DFT results

## Ca$_{2}$RuIrGaSi (Pmm2), sheared by +6.75% between the [010] and [100] axes
r²SCAN results
density of states within about 0.2 eV of the Fermi energy: 0.275 states/eV per atom
strain-induced change in total energy: 22.54 meV atom⁻¹
shearing stress (τ): 5.182 GPa